compound & symmetry & case & functional & remark & energy per atom referenced to the I4mm atomic arrangement [meV/atom] \\
\hline
Ca4PSbO & Cmcm & Amm2 order with 78% unlike pairs & r2SCAN & doubtful: it includes the strain energy of another functional's geometry & 17.43 \\
In2Sc2YN5 & Cmmm & - & r2SCAN & - & 3.219 \\